Calculated properties

* InGaSSe, ultrathin sheet: DFT-LDA (remark: doubtful) electron affinity (EA) 4.76 eV
* SiSSe, ultrathin sheet, two layers, turned 180°, Se over Se: HSE06@PBE (remark: doubtful) electron affinity (EA) 5.23 eV